{"compound": "IrZn3", "space_group": "I4/mmm, tetragonal", "method": "DFT-r2SCAN", "enthalpy of formation [eV atom⁻¹]": -0.3}
{"compound": "Rb", "space_group": "I4/mmm, tetragonal", "method": "DFT-r2SCAN", "enthalpy of formation [eV atom⁻¹]": 0.0}
{"compound": "O10S3Sr", "space_group": "P21/c, monoclinic", "method": "DFT-r2SCAN", "enthalpy of formation [eV atom⁻¹]": -1.7}
{"compound": "Ge2Ni2Sr", "space_group": "P4/nmm, tetragonal", "method": "DFT-r2SCAN", "enthalpy of formation [eV atom⁻¹]": -0.5}
{"compound": "α-Cl3Mo", "space_group": "C2/m, monoclinic", "method": "r2SCAN+U+rVV10", "enthalpy of formation [eV atom⁻¹]": -1.3, "lab value": "formation enthalpy -403.3 kJ/mol (α, 298.15 K)"}
{"compound": "HfPd2Zn", "space_group": "I4/mmm, tetragonal", "method": "DFT-r2SCAN", "enthalpy of formation [eV atom⁻¹]": -0.7}
{"compound": "Zr2NiGeSi", "space_group": "C2/m", "method": "DFT-r2SCAN", "enthalpy of formation [eV atom⁻¹]": -0.9}
{"compound": "D022 NbNi3", "method": "DFT-r2SCAN", "enthalpy of formation [eV atom⁻¹]": -0.3, "lab value": "NbNi3 (δ): formation enthalpy -130 kJ/mol, or -0.33 eV/atom"}
{"compound": "F5Rb2Rh", "space_group": "P4/mmm, tetragonal", "method": "DFT-r2SCAN", "enthalpy of formation [eV atom⁻¹]": -2.5}
{"compound": "GeTaTe6", "space_group": "C2/m, monoclinic", "method": "r2SCAN+rVV10", "enthalpy of formation [eV atom⁻¹]": -0.2}
{"compound": "Mn2O4V", "space_group": "Cm, monoclinic", "method": "r2SCAN+U", "enthalpy of formation [eV atom⁻¹]": -2.2}
{"compound": "F6Li2Tc", "space_group": "P-31m, trigonal", "method": "DFT-r2SCAN", "enthalpy of formation [eV atom⁻¹]": -2.8}
{"compound": "CoLi2O6Rh2", "space_group": "C2/m, monoclinic", "method": "r2SCAN+U", "enthalpy of formation [eV atom⁻¹]": -1.4}
{"compound": "CO3Sc4", "space_group": "Pm-3m, cubic", "method": "DFT-r2SCAN", "enthalpy of formation [eV atom⁻¹]": -2.7}
{"compound": "Al2Ga3La2", "space_group": "Cmcm, orthorhombic", "method": "DFT-r2SCAN", "enthalpy of formation [eV atom⁻¹]": -0.6}
{"compound": "VCuAu", "space_group": "P4/nmm", "method": "DFT-r2SCAN", "enthalpy of formation [eV atom⁻¹]": 0.0}
{"compound": "As2BaCd2S6", "space_group": "Cmce, orthorhombic", "method": "r2SCAN+rVV10", "enthalpy of formation [eV atom⁻¹]": -0.9}
{"compound": "Co7Ga2Sc3", "space_group": "R-3m, rhombohedral", "method": "DFT-r2SCAN", "enthalpy of formation [eV atom⁻¹]": -0.3}
{"compound": "BiCaHgNa", "space_group": "F-43m, cubic", "method": "r2SCAN+rVV10", "enthalpy of formation [eV atom⁻¹]": -0.7}
{"compound": "Sc4HfN4", "space_group": "I4/m", "method": "DFT-r2SCAN", "enthalpy of formation [eV atom⁻¹]": -1.9}
{"compound": "In6Pt3Sr", "space_group": "P21/m, monoclinic", "method": "DFT-r2SCAN", "enthalpy of formation [eV atom⁻¹]": -0.6}
{"compound": "AgK2TaTe4", "space_group": "Fddd, orthorhombic", "method": "r2SCAN+rVV10", "enthalpy of formation [eV atom⁻¹]": -0.7}
{"compound": "Ca2CeThP4", "space_group": "P2/m", "method": "r2SCAN+rVV10", "enthalpy of formation [eV atom⁻¹]": -1.6}
{"compound": "Br3NbTe", "space_group": "P2/c, monoclinic", "method": "r2SCAN+rVV10", "enthalpy of formation [eV atom⁻¹]": -0.9}
{"compound": "AtB12Fr3H12", "space_group": "R-3m, rhombohedral", "method": "DFT-r2SCAN", "enthalpy of formation [eV atom⁻¹]": -0.5}
{"compound": "Ga2RuSc3", "space_group": "P4/mmm, tetragonal", "method": "DFT-r2SCAN", "enthalpy of formation [eV atom⁻¹]": -0.7}
{"compound": "AgBSe2", "space_group": "P-1", "method": "r2SCAN+rVV10", "enthalpy of formation [eV atom⁻¹]": 0.0}
{"compound": "Sr3LaTa3O12", "space_group": "R3m", "method": "DFT-r2SCAN", "enthalpy of formation [eV atom⁻¹]": -3.4}
{"compound": "Cl6NaU", "space_group": "C2/m, monoclinic", "method": "r2SCAN+rVV10", "enthalpy of formation [eV atom⁻¹]": -2.0}
{"compound": "IrLa4STe2", "space_group": "P2/m, monoclinic", "method": "r2SCAN+rVV10", "enthalpy of formation [eV atom⁻¹]": -1.7}
{"compound": "KScGeCl6", "space_group": "P-31c", "method": "r2SCAN+rVV10", "enthalpy of formation [eV atom⁻¹]": -1.9}
{"compound": "Ta4MnRu3", "space_group": "Pmmm", "method": "DFT-r2SCAN", "enthalpy of formation [eV atom⁻¹]": -0.3}